SrMgPd2Zn (space group I-4m2)
functional: GGA-PBEsol
N(E) within ~0.2 eV of E_F: 0.365 states/eV per atom
unscreened plasma energy averaged over polarisation directions: 4.851 eV
intraband plasma frequency ω_p (E ∥ ab): 5.019 eV
Drude plasma frequency for light polarized along c: 4.498 eV
direction-averaged ρλ: 15.74 10⁻¹⁶ Ω m²
product of resistivity and electron mean free path in the ab plane: 15.12 10⁻¹⁶ Ω m²

Rh3Al2In (space group P4/mmm)
functional: MS-PBEl
remark: doubtful: it includes the strain energy of another functional's geometry
E_f: -0.93 eV/atom

hafnium oxide (space group Pa-3), on the lattice of RuO2
functional: GGA-PBEsol
remark: without LO-TO splitting
maximum zone-center phonon frequency (no LO-TO splitting): 879 cm^-1
experiment: unstrained HfO2 (monoclinic, P21/c): highest zone-centre phonon 774 cm⁻¹ (highest Raman-active mode, Raman spectroscopy)

SrRhGa (space group P4/nmm)
functional: HISS
min. optical phonon freq. at Γ (imag. as negative): 93.32 cm^-1

ordered In0.75Ga0.25N (space group I-42m)
functional: GGA-PBEsol
volume: 14.4 Å3/atom

Pb3CdSe4 (space group C2/m)
functional: r²SCAN
remark: doubtful
mean clamped-ion dielectric constant: 14.75
static refractive index n(0) averaged over directions: 3.841

Sc2CuAl3 (space group Cm)
functional: rVV10
remark: doubtful: it includes the strain energy of another functional's geometry
E_f: -0.44 eV/atom

Ag3VS2Te2 (space group Cmm2)
functional: GGA-PBEsol
remark: doubtful
mean clamped-ion dielectric constant: 8.262
mean κ_lat (T = 300 K): 2.155 W/(m·K)
mean κ_lat of the monoisotopic crystal at T = 300 K: 2.164 W/(m·K)
static refractive index n(0) averaged over directions: 2.874

ordered Al0.4Ga0.6N (space group Imm2)
functional: r²SCAN
G_Hill: 119.6 GPa
Young's modulus E in the Hill approximation: 299.9 GPa
VRH Poisson's ratio: 0.254
calculated Vickers hardness (empirical relation): 18.06 GPa
longitudinal sound speed in the polycrystalline material: 8.492 km s⁻¹

SrHfSi2O7 (space group Cmcm)
functional: HSE06
calculated minimum direct energy gap: 6.346 eV

ordered Sn0.75Ge0.25S (space group Pm)
functional: r2SCAN+rVV10
electron effective mass: 0.31 m0

BeHgZn2Te4 (space group P-4m2)
functional: HSE06
calculated minimum direct energy gap: 1.699 eV

BaAgBi (space group P63/mmc)
functional: HSE06
remark: without LO-TO splitting
maximum zone-center phonon frequency (no LO-TO splitting): 123 cm^-1

Co3Ga2Al (space group P4/mmm)
functional: r²SCAN
bulk elastic modulus: 202 GPa

Pb3Hg5S6Se2 (space group P3m1)
functional: r2SCAN+rVV10+SOC
volume: 29.2 Å3/atom

MgMnCo2 (space group P4/mmm), -0.75% biaxial strain in the (001) plane
functional: HSE03
remark: doubtful: it relaxed to a cell whose proportions differ from the given one's by over 8%
N(E) within ~0.2 eV of E_F: 0.448 states/eV per atom
DOS spin polarization near E_F: -33.17 %
largest atomic spin magnetic moment: 4.101 μB
strain energy: 0.512 meV/atom
average in-plane normal stress (+ tensile, − compressive): -0.848 GPa

Sc4Al3InO12 (space group P-1)
functional: SevenNet-0+D3(BJ) (machine-learned potential)
volume: 10.0 Å3/atom

SnZn3SSe3 (space group P3m1)
functional: GGA-PBEsol
remark: without LO-TO splitting
maximum zone-center phonon frequency (no LO-TO splitting): 277 cm^-1

Hg3ZnSeTe3 (space group Pmm2), +0.8% biaxial strain in the (001) plane
functional: r²SCAN
min. optical phonon freq. at Γ (imag. as negative): 18.00 cm^-1

BeO (space group P42/mnm)
functional: GGA-PBEsol
static ε_r: 6.9
experiment: BeO (P63mc): static permittivity 6.5 (298 K)

HfTi2Zn (space group P4/mmm)
functional: AM05
N(E) within ~0.2 eV of E_F: 1.134 states/eV per atom
average v_F: 2.468 10⁵ m/s

Cu4Zr2Se5S (space group Cm)
functional: GGA-PBEsol
bulk elastic modulus: 58 GPa

ordered Mg0.75Cd0.25O (space group P4/nmm)
functional: r²SCAN
volume: 10.5 Å3/atom

Ta2FeCoPt4 (space group Cmmm)
functional: EAM (force field)
bulk elastic modulus: 227 GPa